Ba2SrBi2 (P-3m1)
functional: HSE06 hybrid DFT
remark: doubtful: it includes the strain energy of another functional's geometry
energy of mixing from Sr3Bi2 and Ba3Bi2 in the P-3m1 structure: 20.93 meV/atom